formula & system & theory & remark & As-Br distance (center to ligand) [Å] & Br-As-Br angle [degrees] \\
\hline
gaseous AsBr2⁺ & singlet, cation of: arsenic dibromide & ωB97X-D3(BJ) & - & 2.209 & 103 \\
gaseous AsBr2⁻ & singlet, anion of: arsenic dibromide & ωB97X-D3(BJ) & a ground state's spin is unsure & 2.411 & 98 \\